Simulation summary

| formula | space group | functional | remark | result |
|---|---|---|---|---|
| Pd₅Bi | Cmme, no. 67 | r2SCAN meta-GGA | - | electronic DOS in a window of about ±0.4 eV centered on the Fermi energy 0.698 states/eV per atom; VRH shear modulus G 35.69 GPa; modulus of elasticity (Hill average) 99.32 GPa; Hill-averaged Poisson ratio 0.392; longitudinal wave velocity of the polycrystalline aggregate 3.998 km/s; speed of sound (shear waves, polycrystal) 1.688 km/s |
| ScICl | P-1, no. 2 | TM | doubtful: a label or description may not fit the structure that was computed | electronic DOS in a window of about ±0.4 eV centered on the Fermi energy 0.743 states/eV per atom |